{"formula": "Ge(001)-(2×1):H surface, apart from the reacting sites", "case": "reaction C3H7* → H* + C3H6(g) (β-hydride elimination; the group's β H atom goes to the Ge atom that bore the alkyl) at the two atoms of one dimer (Ge-C3H7 and Ge-H), surface supercell of 2.56 nm²", "xc": "r2SCAN+rVV10", "remark": "not checked against measurements", "activation barrier [eV]": 3.19, "reverse barrier (from the adsorbed products) [eV]": 1.95}
{"formula": "beta-Si3N4 (0001) surface, 6.0 NH2/nm² + 6.0 NH/nm²", "case": "reaction N-SiH2(NEt2)* + NH2 → N-SiH(NH2)(NEt2)* + H (ligand's substitution by a radical; following N-H* + SiH2(NEt2)2 → N-SiH2(NEt2)* + HNEt2; the grafted Si is bonded to one NH of the surface), surface supercell of 1.50 nm²", "xc": "rev-vdW-DF2//r2SCAN+rVV10", "remark": "not checked against measurements; a barrierless path may exist; a higher saddle may lie on the way; a lower path may exist; an electron probably moves on adsorption; the surface has already gained unpaired spins", "activation barrier (from the adsorbed state) [eV]": 0.51}
{"formula": "adsorbate-free GaAs(001)-β2(2×4)", "case": "reaction H2O(g) → OH* + H* (dissociative adsorption; OH goes to the Ga atom and H to the As atom) at a threefold atom at the trench's edge and the dimer atom that it bears (bare Ga and bare As), surface supercell of 2.55 nm²", "xc": "rev-vdW-DF2//r2SCAN+rVV10", "remark": "r2SCAN+rVV10 missed its lab check on barriers", "activation barrier (from the adsorbed state) [eV]": 1.21, "transition-state energy (relative to the separated reactants) [eV]": 0.54, "reverse barrier [eV]": 0.92}
{"formula": "(100) LiF surface", "case": "ligand transfer F* + SiBr(CH3)3 → Br* + SiF(CH3)3, which hands Br to a top Li atom (originally bonded to 5 F), cell area 1.18 nm²", "xc": "rev-vdW-DF2//r2SCAN+rVV10", "remark": "r2SCAN+rVV10 missed its lab check on barriers", "activation barrier (from the adsorbed state) [eV]": 1.30, "transition-state energy (relative to the separated reactants) [eV]": 1.06, "reverse barrier (from the adsorbed products) [eV]": 0.69}
{"formula": "amorphous InGaZnO4 with a surface OH density of 6.9 nm⁻²", "case": "reaction OH* + NH3 → NH2* + H2O (surface group's replacement), simulation cell of area 1.16 nm²", "xc": "r2SCAN+rVV10", "remark": "not checked against measurements; a higher saddle may lie on the way; one patch of a glass that a learned potential made; the barrier may be largely the molecule's release from another site", "activation barrier (from the adsorbed state) [eV]": 0.76, "transition-state energy (relative to the separated reactants) [eV]": -0.30, "reverse barrier (from the adsorbed products) [eV]": 0.55, "overall barrier (largest rise from any state to a later one, desorption included) [eV]": 1.36}
{"formula": "bare m-WO3(001)", "case": "reaction H2S → SH* + H* (dissociative adsorption), surface supercell of 1.08 nm²", "xc": "rev-vdW-DF2//r2SCAN+rVV10", "remark": "r2SCAN+rVV10 missed its lab check on barriers", "activation barrier (from the adsorbed state) [eV]": 0.97, "transition-state energy (relative to the separated reactants) [eV]": 0.20, "reverse barrier [eV]": -0.01, "overall barrier (largest rise from any state to a later one) [eV]": 0.98}
{"formula": "bare Al(111) facet", "case": "reaction TiCl4 → TiCl3* + Cl* (dissociative adsorption), surface supercell of 1.10 nm²", "xc": "rev-vdW-DF2//r2SCAN+rVV10", "remark": "r2SCAN+rVV10 missed its lab check on barriers; a structure isn't fully relaxed", "activation barrier (from the adsorbed state) [eV]": 0.18, "transition-state energy (relative to the separated reactants) [eV]": -1.00, "reverse barrier [eV]": 0.04, "overall barrier (largest rise from any state to a later one) [eV]": 0.18}
{"formula": "bare (111) facet of bixbyite-structured Y2O3", "case": "ligand transfer O* + Hacnac → O-H* + acnac* (acnac = 4-iminopent-2-en-2-olate), which hands acnac to a top Y atom (originally bonded to 5 O), cell area 1.94 nm²", "xc": "rev-vdW-DF2//r2SCAN+rVV10", "remark": "not checked against measurements; the ligand ends on another atom", "activation barrier (from the adsorbed state) [eV]": 0.01, "transition-state energy (relative to the separated reactants) [eV]": -1.65, "reverse barrier [eV]": 0.53, "overall barrier (largest rise from any state to a later one) [eV]": 0.01}
{"formula": "α-AlF3(01-12), 5c site", "case": "ligand transfer F* + CCl4 → Cl* + CFCl3, which hands Cl to a top Al atom (originally bonded to 5 F), cell area 1.92 nm²", "xc": "HSE06-D3(BJ)//r2SCAN+rVV10", "remark": "r2SCAN+rVV10 missed its lab check on barriers; the saddle may be that of another motion", "activation barrier (from the adsorbed state) [eV]": 0.63, "transition-state energy (relative to the separated reactants) [eV]": 0.07, "reverse barrier (from an intermediate) [eV]": 0.21}
{"formula": "amorphous Ta2O5 with 4.7 OH/nm²", "case": "reaction O-H* + O-AlMeCl* → (O)2AlCl* + CH4 (later ligand exchange; following O-H* + AlMe2Cl → O-AlMeCl* + CH4; the grafted Al is bonded to one O and two OH of the surface), surface supercell of 1.27 nm²", "xc": "r2SCAN+rVV10", "remark": "this method missed its lab check on barriers; one patch of a glass that a learned potential made", "activation barrier [eV]": 0.74, "reverse barrier (from the adsorbed products) [eV]": 1.19}
{"formula": "amorphous Al2O3 with 7.2 F per nm²", "case": "ligand transfer F* + Al(C2H5)3 → C2H5* + AlF(C2H5)2, which hands C2H5 to a top Al atom (originally bonded to 2 O and 2 F), 1.11 nm² cell", "xc": "rev-vdW-DF2//r2SCAN+rVV10", "remark": "r2SCAN+rVV10 missed its lab check on barriers; a higher saddle may lie on the way; one patch of a glass that a learned potential made; the surface is metastable, as it has a lower form", "activation barrier (from the adsorbed state) [eV]": 0.65, "transition-state energy (relative to the separated reactants) [eV]": -0.98, "reverse barrier (from the adsorbed products) [eV]": 0.19}
{"formula": "H/Si(110) at a coverage of one H on every top-layer Si atom", "case": "etch step (*Si)(*SiH)2Si(OCH3) + HF(g) → (*Si)(*SiH)SiF(OCH3) + *SiH2 (HF breaking the Si-Si chain bond), in-plane cell area of 1.25 nm²", "xc": "HSE06-D3(BJ)//r2SCAN+rVV10 with a CCSD(T) cluster correction", "remark": "r2SCAN+rVV10 missed its lab check on barriers", "activation barrier (from the adsorbed state) [eV]": 2.15, "transition-state energy (relative to the separated reactants) [eV]": 1.87, "reverse barrier [eV]": 2.08}
{"formula": "5-fold site on the GaF3(01-12) surface", "case": "ligand transfer F* + HCOOH → HCOO* + HF, which hands HCOO to a top Ga atom (originally bonded to 5 F), cell area 2.01 nm²", "xc": "RPBE//r2SCAN+rVV10", "remark": "r2SCAN+rVV10 missed its lab check on barriers; a lower path may exist", "activation barrier (from the adsorbed state) [eV]": 1.34, "transition-state energy (relative to the separated reactants) [eV]": 0.44, "reverse barrier (from the adsorbed products) [eV]": 1.60, "overall barrier (largest rise from any state to a later one, desorption included) [eV]": 1.34}
{"formula": "hydroxylated monoclinic HfO2(-111), with 2.3 terminal OH and 2.3 bridging OH per nm²", "case": "reaction O-InMe2* + H2O → O-InMe(OH)* + CH4 (co-reactant's ligand exchange; following O-H* + InMe3 → O-InMe2* + CH4; the grafted In is bonded to one O and one OH of the surface), 1.31 nm² cell", "xc": "r2SCAN+rVV10", "remark": "this method missed its lab check on barriers; a higher saddle may lie on the way; a lower path may exist; the barrier may be largely the molecule's release from another site", "activation barrier (from the adsorbed state) [eV]": 1.17, "transition-state energy (relative to the separated reactants) [eV]": -0.25, "reverse barrier (from the adsorbed products) [eV]": 1.73}
{"formula": "amorphous AlOF model", "case": "ligand transfer F* + AlCl2(CH3) → Cl* + AlFCl(CH3), which hands Cl to a top Al atom (originally bonded to 4 F and 2 O), cell area 1.39 nm²", "xc": "HSE06-D3(BJ)//r2SCAN+rVV10", "remark": "r2SCAN+rVV10 missed its lab check on barriers; a lower path may exist; one site of one small amorphous model; the barrier may be largely the molecule's release from another site; the starting site has a lower form", "activation barrier (from the adsorbed state) [eV]": 1.34, "transition-state energy (relative to the separated reactants) [eV]": -0.37, "reverse barrier (from the adsorbed products) [eV]": 1.14}
{"formula": "hydroxylated anatase TiO2(001), with 4.7 terminal OH per nm²", "case": "reaction O-H* + Ti(OMe)4 → O-Ti(OMe)3* + MeOH (first ligand exchange), 1.28 nm² cell", "xc": "RPBE//r2SCAN+rVV10", "remark": "r2SCAN+rVV10 missed its lab check on barriers; a higher saddle may lie on the way", "activation barrier (from the adsorbed state) [eV]": 0.37, "transition-state energy (relative to the separated reactants) [eV]": 0.81, "reverse barrier (from the adsorbed products) [eV]": 0.02, "overall barrier (largest rise from any state to a later one, desorption included) [eV]": 0.81}